DFT results

La₂Sb(001) [Pnma], film thickness 15.7 Å by DFT-r2SCAN => surface energy per unit area 0.84 J/m^2